DFT results

zinc-blende silicon carbide, platinum on the silicon site, 3C polytype, charge state 0, S = 1, approximately Cs symmetry by r2SCAN on HSE06 geometries (remark: the ground state is unsure) -> net unpaired spin on all carbon atoms combined 1.10 electrons, net unpaired spin on all platinum atoms combined 0.55 electrons, net unpaired spin on all silicon atoms combined 0.35 electrons